{"compound": "clean Si(001)-(2×1) surface, ε_xx = ε_yy = +3.0%", "system": "reaction Bi (adatom) + Si (top layer) → Bi (top layer) + Si (adatom) (incorporation of an adatom), 2.51 nm² slab cell", "method": "r²SCAN+rVV10", "remark": "a bare dimer is flat rather than buckled in some state; on this stretched face a flat dimer may be lower", "average Bi adatom–substrate bond length [Å]": 2.67, "mean Bi-host bond distance (Bi in the surface layer) [Å]": 2.73}